Computed values

crystal  symmetry  theory  ΔE_f [eV/atom]
Ga6PAs3Sb2  Cm  PBEsol  0.0
Cd2STe  R-3m  PBEsol  -0.4